compound  space group  functional  result
Fe4PdPt3  Pmmm  r2SCAN meta-GGA  formation energy -0.29 eV/atom
Au₅LaY₄  P4/mmm  r2SCAN meta-GGA  shear modulus μ 31.0 GPa; tensile modulus 83.5 GPa; negative ratio of transverse to axial strain 0.35; density 10.3 g/cm^3; bulk modulus 89.8 GPa; universal anisotropy 0.04